At the r²SCAN+D4+SOC level, Cd2BeSeTe2 (Imm2) shows a calculated bandgap energy of 1.23 eV.
According to r²SCAN, tetragonal Sr3STe2 (I4/mmm, tetragonal) (remark: doubtful) has a me* of 0.37 m₀.